Task: estimate the PBE+D3(BJ) result for a freestanding sheet of HfS<sub>2</sub>Se<sub>2</sub>Sn (#6) (3-layer) (remark: doubtful).
Answer: work function 5.83 eV

Q: What does rev-vdW-DF2 give for a freestanding sheet of SSnTe (#156) (2-layer)?
A: The work function is 5.72 eV.

Q: What does PBEsol give for Au<sub>3</sub>CuSn<sub>4</sub>(100) (#12) (5.4 Å slab)?
A: The work function is 4.57 eV.

Q: What does PBE give for ordered Si<sub>0.5</sub>Sn<sub>0.5</sub>(010) (#38) (H-terminated 15.0 Å slab)?
A: The work function is 4.13 eV.